Calculated properties

single Ag adatom on θ-TaN(0001), with a full layer of NH in the places of the next N, unreacted adsorbed state by RPBE (remark: the same calculation in r2SCAN+rVV10 missed its lab check; an idealized termination) => adatom binding energy E_b, free-atom reference (positive = bound) 0.17 eV
InGaZnO4 (space group P2/m), vacancy–hydrogen defect pair (Vac_O–H_i), Ga and Zn ordered in rows, charge +1, Cs symmetry, local vibrational mode: the 2nd highest of 3 by PBEsol at r2SCAN's lattice => ω_harm (84-site cell, 1 k-point) 854 cm-1